DFT results

cobalt platinum germanide (CoPt₆Ge) in Fmmm, #69 by r2SCAN -> Co 3d partial density of states at the Fermi level per eV per Co atom 0.44, Pt 5d partial density of states at the Fermi level per eV per Pt atom 0.69, Ge 4s partial density of states at the Fermi level per eV per Ge atom 0.099, Ge 4p partial density of states at the Fermi level per eV per Ge atom 0.12
PtAsS₄ in C2/m, #12 by r2SCAN+rVV10 -> bulk modulus K 41 GPa
PaGeS₄ in I4₁/amd, #141 by r2SCAN -> DOS at the Fermi level (SOC included) 0.21 per eV per atom
Ca-Pd-Ag compound Ca₄PdAg in C2/c, #15 by r2SCAN -> average partial charge on calcium by Bader partitioning 1.18 e, average partial charge on palladium by Bader partitioning -2.25 e, average partial charge on silver by Bader partitioning -2.49 e
barium platinum boride (BaPt₄B) in Pnma, #62 by r2SCAN -> number of electrons in occupied 5p states per Ba atom 6.0, normalized first moment of the occupied Ba 5p projected density of states about EF -12.98 eV, number of electrons in occupied 5d states per Pt atom 9.0, normalized first moment of the occupied Pt 5d projected density of states about EF -3.20 eV, number of electrons in occupied 2p states per B atom 2.5, normalized first moment of the occupied B 2p projected density of states about EF -5.23 eV
strontium zirconium oxide (Sr₄Zr₄O₁₁) in P1, #1 by r2SCAN -> stiffness matrix element C44 84.6 GPa, stiffness matrix element C55 80.6 GPa, stiffness matrix element C66 77.8 GPa, stiffness matrix element C14 2.2 GPa, stiffness matrix element C15 0.7 GPa, stiffness matrix element C16 18.7 GPa
Ag-Zn-Al compound Ag₄Zn₃Al in P4/mmm, #123 by r2SCAN -> imaginary part of the interband dielectric function at 0.5 eV 75, imaginary part of the interband dielectric function at 0.75 eV 16, imaginary part of the interband dielectric function at 1 eV 9.2, imaginary part of the interband dielectric function at 1.25 eV 5.8, imaginary part of the interband dielectric function at 1.5 eV 13, imaginary part of the interband dielectric function at 2 eV 17
Sc₂SbTe in P6₃/mmc, #194 by r2SCAN+rVV10 -> mean atoms-in-molecules (AIM) basin volume for Sc 12.3 Å³, mean atoms-in-molecules (AIM) basin volume for Sb 38.0 Å³, mean atoms-in-molecules (AIM) basin volume for Te 38.4 Å³
Hf₂Fe₂CoRhAl₂ in P-4m2, #115 by r2SCAN -> mean atomic volume 13.8 Å3/atom
nickel rhenium oxide (NiRe₂O₈) in C2/m, #12 by r2SCAN+U+rVV10 -> G 20.4 GPa, modulus of elasticity 46.5 GPa, Poisson coefficient 0.14, mass density 5.94 g/cm3, bulk modulus under hydrostatic loading 9.2 GPa, universal anisotropy 8.2
HfOSe in P2₁3, #198 by r2SCAN -> me* 1.10 m0
barium manganese iodide (Ba₂MnI₆) in P2₁/c, #14 by r2SCAN+U+rVV10 -> AFM–PM transition temperature TN 2.2 K, mean-field ordering temperature 3.1 K, θCW -4.6 K, total magnon bandwidth W_mag 0.40 meV, highest magnon speed 0.33 km s⁻¹, lowest magnon velocity 0.15 km s⁻¹
barium titanium sulfide (BaTiS₃) in P2₁/m, #11 by r2SCAN+rVV10 -> ΔE_hull 37 meV/atom, E_coh per atom 5.22 eV/atom, mass density 3.86 g/cm3
Ba-Sr-Ni compound BaSrNi₃ in P3m1, #156 by r2SCAN+rVV10 -> saturation magnetic polarisation Js 0.044 T, spin polarisation P(EF) -39 %
bismuth gold oxide (BiAuO₂) in C2/m, #12 by r2SCAN shifted to the HSE06 gap+SOC -> static refractive index n(0) 2.52, electronic contribution to the dielectric constant 6.36, real refractive index (589 nm) 2.75, long-wavelength birefringence 0.169, double refraction for 589 nm light 0.238, direct-transition absorption onset at α = 1 × 10⁴ cm⁻¹ 2.29 eV
yttrium silver bismuth sulfide (YAg₂BiS₄) in P2/m, #10 by r2SCAN -> formation energy from the elements -0.92 eV/atom
lanthanum magnesium molybdenum oxide (La₂MgMoO₆) in P-1, #2 by r2SCAN+U -> principal component of the electric field gradient at the lanthanum site -12.9 ×10²¹ V/m², asymmetry parameter η of the La EFG tensor 0.67, size of the La NMR quadrupolar coupling CQ 64.4 MHz, position of the highest-frequency peak in the lanthanum NQR spectrum 13.1 MHz, principal component of the electric field gradient at the magnesium site 0.60 ×10²¹ V/m², asymmetry parameter η of the Mg EFG tensor 0.81
Rb2ZnSnF6 in Fm-3m by r2SCAN -> formation energy from the elements -2.68 eV/atom
Sc₆SiAs₂Te₃ in C2/m, #12 by r2SCAN (remark: metallic, and in good metals electrons carry most of the heat) -> B/G 1.52, longitudinal speed of sound 5.37 km s⁻¹, vt 3.18 km s⁻¹, average sound speed v_avg 3.52 km s⁻¹, ΘD 369 K, minimum lattice thermal conductivity 0.81 W/m·K
lanthanum nickel iridium germanide (La₂Ni₃IrGe₄) in P-4m2, #115 by r2SCAN -> mean-field ordering temperature 147 K, θCW 147 K, total magnon bandwidth W_mag 281 meV
Ca₃Ge₂N₂ in P2₁/m, #11 by r2SCAN -> Ge–N nearest-neighbor distance 1.88 Å, Ca–N nearest-neighbor distance 2.33 Å, distance between nearest germanium atoms 2.39 Å
ordered VW₀.₂Mo₀.₈ in P4/mmm, #123 by r2SCAN -> average partial charge on vanadium by Bader partitioning 0.66 e, average partial charge on tungsten by Bader partitioning -0.78 e, average partial charge on molybdenum by Bader partitioning -0.63 e
CaMgMnO₄F in C2/c, #15 by r2SCAN+U -> ΔE_hull 91 meV/atom, mass density 3.47 g/cm3
Sr-Ag-Ga compound Sr₃AgGa in Cmcm, #63 by r2SCAN+rVV10 -> imaginary part of the interband dielectric function at 0.5 eV 66, imaginary part of the interband dielectric function at 0.75 eV 33, imaginary part of the interband dielectric function at 1 eV 24, imaginary part of the interband dielectric function at 1.25 eV 19, imaginary part of the interband dielectric function at 1.5 eV 15, imaginary part of the interband dielectric function at 2 eV 8.1
VSbO₂ in C2/m, #12 by r2SCAN+U -> logarithmic derivative of the magnetic moment with respect to volume -0.23, bulk modulus under hydrostatic loading 140 GPa
Ti-Ni-Zn compound Ti₂NiZn₂ in P4/nmm, #129 by r2SCAN -> principal component of the electric field gradient at the nickel site -1.50 ×10²¹ V/m², asymmetry parameter η of the Ni EFG tensor 0.00, size of the Ni NMR quadrupolar coupling CQ 5.89 MHz, position of the highest-frequency peak in the nickel NQR spectrum 2.95 MHz
C₂H₆ClCuN₇ in P2₁/c, #14 by r2SCAN+rVV10 -> bulk modulus K 17 GPa
Hg₆SnP₄Cl₆ in P2₁3, #198 by r2SCAN -> B/G 2.48, longitudinal speed of sound 3.32 km s⁻¹, vt 1.70 km s⁻¹, average sound speed v_avg 1.90 km s⁻¹, ΘD 193 K, minimum lattice thermal conductivity 0.43 W/m·K
Y5Mg3 in P4/mmm by r2SCAN -> number of electrons in occupied 4d states per Y atom 2.3, normalized first moment of the occupied Y 4d projected density of states about EF -1.01 eV
Mg-Al compound Mg₃Al₁₃ in Amm2, #38 by r2SCAN -> average partial charge on magnesium by Bader partitioning 1.53 e, average partial charge on aluminum by Bader partitioning -0.35 e
RbY(SeO4)2 in P-3m1 by r2SCAN -> formation energy from the elements -1.68 eV/atom
rubidium mercury tin iodide (Rb₂Hg₂SnI₄) in I4/mmm, #139 by r2SCAN+rVV10 -> absorption cross section per unit volume of a small sphere in water from 400 to 700 nm 13 μm²/μm³, absorption cross section per unit volume of a small sphere in water from 700 to 1350 nm 7.8 μm²/μm³